Computed values

| Compound | Space group | System | Functional | E_surf [J/m2] |
|---|---|---|---|---|
| BrClTi | P4/nmm | (1 0 0) surface, slab thickness = 6.9 Å | DFT (PBE) | 0.2 |
| CdHfAs2O8 | I-4m2 | (100) surface, 10.3 Å film | MACE-MPA-0 (machine-learned potential) | 0.4 |